Calculated properties

According to r2SCAN meta-GGA, the (10-11) surface plane of Ti2N2S [P6_3/mmc] (N termination above TiNS) has an outer atoms move out from slab middle (N) of -0.04 Å.
According to r2SCAN with HSE06 band edges, Sb on the Sn site in SrSnSi3O9 [P-6c2] has an emission width at 300 K (hole capture at charge -1) of 0.81 eV.